Calculated properties

| crystal | symmetry | lab value | functional | result |
|---|---|---|---|---|
| Ag3GeTe4 | I-42m | - | r2SCAN+rVV10 | density 6.17 g/cm³; energy above competing phases 26 meV/atom; cohesive energy 2.99 eV/atom; states at Fermi level 0.59 per eV per atom |
| Fe$_{3}$P | Fm$\bar{3}$m | Fe3P (Fe3P type, I-4): density 7.11 g/cm³ | DFT (r2SCAN) | density 7.70 g/cm³; energy above competing phases 160 meV/atom; cohesive energy 4.45 eV/atom; states at Fermi level 0.59 per eV per atom |
| Sc2HgN | Cmcm | - | DFT (r2SCAN) | density 7.75 g/cm³; energy above competing phases 50 meV/atom; cohesive energy 4.61 eV/atom; states at Fermi level 0.48 per eV per atom |
| InRb | R$\bar{3}$m | - | r2SCAN+rVV10 | density 3.18 g/cm³; energy above competing phases 59 meV/atom; cohesive energy 1.90 eV/atom; states at Fermi level 0.53 per eV per atom |
| cubic Na$_{2}$S | - | density 1.856 g/cm³ (293 K), cohesive energy 2.959 eV per atom (experimental atomization energy per formula unit) | r2SCAN+rVV10 | density 1.90 g/cm³; energy above competing phases -598 meV/atom; cohesive energy 3.05 eV/atom |
| CrTiAs | P$\bar{6}$2m | - | DFT (r2SCAN) | density 6.48 g/cm³; energy above competing phases 82 meV/atom; cohesive energy 4.31 eV/atom; states at Fermi level 0.68 per eV per atom |
| ZnCa$_{3}$O | Pm$\bar{3}$m | - | DFT (r2SCAN) | density 3.02 g/cm³; energy above competing phases 55 meV/atom; cohesive energy 3.45 eV/atom; states at Fermi level 0.52 per eV per atom |
| MnFe4Ge3 | Pm | - | DFT (r2SCAN) | density 7.88 g/cm³; energy above competing phases 84 meV/atom; cohesive energy 4.20 eV/atom; states at Fermi level 0.40 per eV per atom |
| VSiO4 | I41/amd | - | DFT (r2SCAN) | density 4.15 g/cm³; energy above competing phases 246 meV/atom; cohesive energy 6.03 eV/atom |
| Sb2Te3 | C2/m | Sb2Te3 (R-3m): density 6.5 g/cm³ (300 K) | r2SCAN+D4 | density 6.15 g/cm³; energy above competing phases 35 meV/atom |
| Nb$_{3}$Bi$_{5}$O$_{15}$ | Pnc2 | - | r2SCAN+rVV10 | density 8.03 g/cm³; energy above competing phases 14 meV/atom; cohesive energy 5.42 eV/atom |
| Sc2AlSi2 | P4/mbm | - | DFT (r2SCAN) | density 3.32 g/cm³; cohesive energy 4.93 eV/atom; states at Fermi level 0.305 per eV per atom |
| TlAg$_{5}$Mg$_{6}$ | P4/mmm | - | DFT (r2SCAN) | density 6.48 g/cm³; energy above competing phases 8 meV/atom; cohesive energy 2.40 eV/atom; states at Fermi level 0.28 per eV per atom |
| Zr5Sn3B | P63/mcm | - | DFT (r2SCAN) | density 7.40 g/cm³; energy above competing phases -33 meV/atom; cohesive energy 5.65 eV/atom; states at Fermi level 0.54 per eV per atom |
| InScSe$_{3}$ | Cmc2$_{1}$ | - | r2SCAN+rVV10 | density 4.96 g/cm³; energy above competing phases 29 meV/atom; cohesive energy 4.29 eV/atom |
| La2BiTe5 | Amm2 | - | r2SCAN+rVV10 | density 7.12 g/cm³; energy above competing phases 90 meV/atom; cohesive energy 4.14 eV/atom; states at Fermi level 0.23 per eV per atom |